First-principles data

According to HSE06, rhodium incorporated on the zinc sublattice in LiNbO3-type ZnTiO3 (No. 161) (1 in 8) (remark: doubtful: the run may have ended in a false, metastable or unconverged electronic or spin state) has a substitution energy of 3.0 eV.